Computed values

Q: What does r²SCAN+rVV10 shifted to the HSE06 gap give for C10H10ClFN2OS [P-1]?
A: The refractive index at long wavelengths is 1.82, the electronic permittivity is 3.29, the refractive index at 589 nm is 1.88, the birefringence at long wavelengths is 0.394, the birefringence at 589 nm is 0.471 and the Abbe number is 16.

Task: estimate the r²SCAN+U result for Ti2O3 (titanium(III) oxide) [No. 12].
Answer: hole mass (normal to the bc plane) 11 m_e, hole mass (along b) 14 m_e and hole mass (along c) 24 m_e

Task: estimate the DFT (r2SCAN) result for CuMgP2O7 [P-1].
Answer: elastic constant (C24) -12.1 GPa, elastic constant (C25) 25.1 GPa, elastic constant (C26) 9.6 GPa, elastic constant (C34) -10.0 GPa, elastic constant (C35) 13.7 GPa and elastic constant (C36) -8.4 GPa

Q: What does DFT (r2SCAN) give for Mg8RuZn2 [No. 12]?
A: The colour CIELAB (L*) is 86, the colour CIELAB (a*) is 1, the colour CIELAB (b*) is -2 and the colour CIELAB (C*) is 2.

Q: What does DFT (r2SCAN) give for La2AgIn [P4/mmm]?
A: The electrons per atom (filled shells, In 5s) is 1.2, the band centre from the Fermi level (filled shells, In 5s) is -5.30 eV, the electrons per atom (filled shells, In 5p) is 2.0 and the band centre from the Fermi level (filled shells, In 5p) is -1.40 eV.

Task: estimate the r²SCAN+rVV10 result for C9H10BrNO [No. 9].
Answer: electron effective mass 3.50 electron masses

Q: What does r²SCAN+rVV10 give for SbPF6 [No. 6]?
A: The bulk modulus is 16 GPa.

Q: What does DFT (r2SCAN) give for LaPt2In [No. 38]?
A: The absorption of a small sphere in water (400 to 700 nm) is 14 μm²/μm³ and the absorption of a small sphere in water (700 to 1350 nm) is 4.8 μm²/μm³.

Task: estimate the r²SCAN+rVV10 result for the 119Sn Mössbauer spectrum of Au3Sn2Bi2 [C2/m].
Answer: isomer shift against CaSnO3 or SnO2 (Sn) 2.34 mm/s, quadrupole splitting (Sn) -0.75 mm/s, field gradient Vzz (Sn) 9.04 ×10²¹ V/m² and field gradient's asymmetry (Sn) 0.08

Q: What does r²SCAN+U+rVV10 give for CuMnBr5 [C2/c]?
A: The states at the Fermi level is 0.33 per eV per atom.

Task: estimate the DFT (r2SCAN) result for HfTi2Pd4As4 [No. 6].
Answer: states at the Fermi level 0.16 per eV per atom

Task: estimate the r²SCAN+rVV10 result for RuIrBi6 [No. 12].
Answer: nearest neighbours (Ru–Bi) 2.69 Å and nearest neighbours (Ir–Bi) 2.71 Å

Task: estimate the r²SCAN+rVV10 result for La6Co2N [No. 12].
Answer: elastic constant (C11) 31.4 GPa, elastic constant (C12) 21.9 GPa, elastic constant (C13) 27.8 GPa, elastic constant (C22) 43.2 GPa, elastic constant (C23) 19.1 GPa and elastic constant (C33) 59.3 GPa

Q: What does DFT (r2SCAN) give for Fe5Co2 [No. 12]?
A: The mean Bader charge (Fe) is 0.08 e and the mean Bader charge (Co) is -0.19 e.

Task: estimate the DFT (r2SCAN) result for Nb2VSb [P42/mmc].
Answer: quadrupole coupling size (V) 2.22 MHz, highest NQR line (V) 0.476 MHz, field gradient Vzz (Sb) 6.08 ×10²¹ V/m², field gradient's asymmetry (Sb) 0.15, quadrupole coupling size (Sb) 79.8 MHz and highest NQR line (Sb) 23.8 MHz

Task: estimate the DFT (r2SCAN) result for Ni3IrGa [No. 14].
Answer: resistivity times mean free path along worst axis 17.7 ×10⁻¹⁶ Ω m² and spin polarisation of current 50 %